First-principles data

Task: estimate the DFT (r2SCAN) result for the (31-1) Hf₂NiGa₃ surface (#8) (slab: large).
Answer: adsorption energy of N by r2SCAN -1.90 eV

Task: estimate the DFT (r2SCAN) result for YHf₃N₄ (#194) (remark: −2.84 eV and −0.34 eV on other faces).
Answer: adsorption energy of N by r2SCAN -1.21 eV

Task: estimate the DFT (r2SCAN) result for the (100) delta-titanium nitride surface (slab: large).
Answer: adsorption energy of N by r2SCAN 1.16 eV

Q: What does DFT (r2SCAN) give for the (11-21) β-ditantalum nitride surface?
A: The adsorption energy of N by r2SCAN is -2.90 eV.

Task: estimate the DFT (r2SCAN) result for the (0001) TmMn₆Ge₆ surface (#191) (slab: large).
Answer: adsorption energy of N by r2SCAN -0.59 eV, adsorption energy of O by r2SCAN -0.67 eV and adsorption energy of N less that of O by r2SCAN 0.084 eV

Q: What does DFT (r2SCAN) give for the (210) surface of NbSn (Pnma) (slab: large)?
A: The adsorption energy of N by r2SCAN is -1.68 eV.

Task: estimate the DFT (r2SCAN) result for the (010) TiFe₆Ga₆ surface (#71).
Answer: adsorption energy of N by r2SCAN -0.55 eV, adsorption energy of O by r2SCAN -0.86 eV and adsorption energy of N less that of O by r2SCAN 0.305 eV

Q: What does DFT (r2SCAN) give for the (102) surface of Hf2MoTl (P4/mmm) (slab: large)?
A: The adsorption energy of N by r2SCAN is -3.05 eV.

Task: estimate the DFT (r2SCAN) result for the (001) Fe₅B₃ surface (#140) (slab: large).
Answer: adsorption energy of N by r2SCAN -0.94 eV, adsorption energy of O by r2SCAN -1.09 eV and adsorption energy of N less that of O by r2SCAN 0.154 eV

Q: What does DFT (r2SCAN) give for the (210) CrNiP surface (#62)?
A: The adsorption energy of N by r2SCAN is 0.10 eV.

Q: What does DFT (r2SCAN) give for the (010) Fe₅B₂ surface (#65) (slab: large)?
A: The adsorption energy of N by r2SCAN is -1.55 eV, the adsorption energy of O by r2SCAN is -1.26 eV and the adsorption energy of N less that of O by r2SCAN is -0.286 eV.

Task: estimate the DFT (r2SCAN) result for a (112)-oriented surface of florenskyite (TiFeP) (slab: large).
Answer: adsorption energy of N by r2SCAN -1.72 eV